Crystal; Space group; System; Theory; Work function [eV]
MgMnSi; #129; (100) slab, 3.8 Å thick; DFT (LDA); 4.20
Ni2Sn3; -; thin (0001)-oriented layer, roughly 11 Å in thickness, outermost Ni sites occupied by Pd; SOGGA; 3.99